Task: estimate the HSE06-D3(BJ)//r2SCAN+rVV10 with a CCSD(T) cluster correction result for the etch step (*N)2(*NH)Si(OH) + H2O(g) + NH3(g) → (*N)2Si(OH)2···*NH2 + NH3(g) (H2O adding across the Si-N back bond (to *NH), with NH3 as the proton's relay) on β-Si3N4(0001) with 6.0 NH2 and 6.0 NH per nm² (1.50 nm² cell) (remark: not checked against measurements; a better way to the gas may need less).
Answer: desorption energy of the gas-phase product 0.43 eV